First-principles data

According to MACE-MPA-0 (machine-learned potential), tetragonal TiV3Ru4 [P4/mmm] has a bulk modulus B_0 of 228 GPa.
According to GGA-PBEsol, MoNiGa [I4mm] has a bulk modulus B_0 of 209 GPa.
According to GGA-PBEsol, tetragonal CoAuSn4 [P4/mmm] has a bulk modulus B_0 of 89 GPa.
At the PET-MAD-S 1.6 (machine-learned potential) level, tetragonal V2In [I4/mmm] shows a bulk modulus B_0 of 142 GPa.
At the PET-OMAD-S (machine-learned potential) level, cubic Ru3Pt [Pm-3m] shows a bulk modulus B_0 of 309 GPa.
At the EAM (force field) level, Pd3FeAg2 [P4/mmm] (remark: doubtful: it relaxed to a cell whose proportions differ from the given one's by over 8%) shows a bulk modulus B_0 of 150 GPa.
At the SevenNet-l3i5 (machine-learned potential) level, orthorhombic LiFeSeS [I212121] (remark: not the ground state) shows a bulk modulus B_0 of 44 GPa.
At the GGA-PBEsol level, monoclinic InGa2AsSb2 [Cm] shows a bulk modulus B_0 of 52 GPa.
At the HSE level, TaRuRh2 [P4/mmm] shows a bulk modulus B_0 of 302 GPa.
According to HSE, cubic Ba2RhVO6 [Fm-3m] has a bulk modulus B_0 of 183 GPa.
At the LDA level, cubic Ca2HgSi [Fm-3m] shows a bulk modulus B_0 of 53 GPa.
According to SevenNet-l3i5+D3(BJ) (machine-learned potential), triclinic SbPO2F6 [P-1] has a bulk modulus B_0 of 12 GPa.
At the SevenNet-l3i5 (machine-learned potential) level, trigonal SrScZn2Ga2 [P-3m1] shows a bulk modulus B_0 of 56 GPa.
At the GGA-PBEsol level, Hg4Bi7Sb [P3m1] shows a bulk modulus B_0 of 36 GPa.
At the GGA-PBEsol level, monoclinic BaSr4O5 [C2/m] shows a bulk modulus B_0 of 89 GPa.
At the SevenNet-0 (machine-learned potential) level, tetragonal Nb2IrZn [P4/mmm] (remark: doubtful: it relaxed to a cell whose proportions differ from the given one's by over 8%) shows a bulk modulus B_0 of 157 GPa.